First-principles data

r²SCAN predicts that Sn2Pb3Si3 (Amm2) (+1.5% biaxial strain in the (001) plane) has a calculated energy gap of 0.0 eV.
HSE predicts that RaMgSbH (P3m1, #156) (same cell size and shape as RaMgAsH) has a calculated energy gap of 2.4 eV.
SCAN gives CsAlAsH (P3m1) (+1.6% biaxial strain in the (0001) plane) a hole conductivity effective mass (directional harmonic mean) of 1.158 m0, a total energy per atom referenced to zero strain of 3.437 meV/atom and a mean in-plane stress σ∥ (positive = tensile) of 1.405 GPa.
HSE predicts that Ca2HfTiO6 (I4/m, #87) (remark: doubtful) has an electron band mass of 0.91 m0.
GGA-PBEsol predicts that Cu2V2Se3S3 (Pm, #6) has an average DOS within approximately ±0.2 eV of the Fermi level of 0.570 states/eV per atom.
GGA-PBEsol gives KB2BiO6 (R-3) (remark: doubtful) a hole conductivity effective mass (directional harmonic mean) of 5.269 m0.
SevenNet-0 (machine-learned potential) gives TiMo2TaSi4 (Pmm2, #25) (-2.4% (100) biaxial strain) a total energy per atom referenced to zero strain of 9.658 meV/atom and a mean in-plane stress σ∥ (positive = tensile) of -3.779 GPa.
GW (G0W0 from r2SCAN) gives Mg4ZnS5 (R3m) (+1.5% uniaxial strain along [11-20]) a calculated Eg (direct) of 4.397 eV.
PET-MAD-S 1.6 (machine-learned potential) predicts that Sn3SSe3Te2 (P3m1, #156) (ordering with P3m1 symmetry, 12% of pairs unlike) (remark: doubtful: it includes the strain energy of another functional's geometry) has an energy relative to the P3m1 ordering with 25% unlike pairs of -0.566 meV/atom.
GGA-PBEsol gives Nb2Mn3Pd (P6_3/mmc, #194) (remark: without LO-TO splitting) a highest optical phonon frequency at Γ of 313 1/cm.
GGA-PBEsol gives FeCoGa (P6_3/mmc, #194) a volume of 12 Å3/atom.
PET-OMAD-S (machine-learned potential) predicts that Zr2Cu3AgSn4 (C222) has a formation enthalpy of -0.1 eV per atom.
SevenNet-0 (machine-learned potential) gives KCNO (Pbcm) a volume of 17 Å3/atom.
r2SCAN+SOC gives CuSnBi (R-3m, #166) (at a pressure of 3 GPa) a volume of 24 Å3/atom.
GW (G0W0 from HSE06) gives KCdCl2Br (P4/mmm, #123) a calculated energy gap of 3.9 eV.
GGA-PBEsol predicts that TaPt2SSe5 (P3m1, #156) (remark: doubtful: it includes the strain energy of another functional's geometry) has a formation enthalpy of -0.5 eV per atom.